Calculated properties

1. LiAgV₂O₄F₄ (space group P2/c, no. 13), holes: HSE06 with spin–orbit coupling (remark: The holes are so heavy that they may hop rather than move in bands, which the calculation assumes) maximum power factor divided by relaxation time at room temperature 3.8 ×10¹⁰ W/(m K² s), maximum power factor divided by relaxation time at 600 K 4.6 ×10¹⁰ W/(m K² s), maximum power factor divided by relaxation time at 900 K 5.4 ×10¹⁰ W/(m K² s)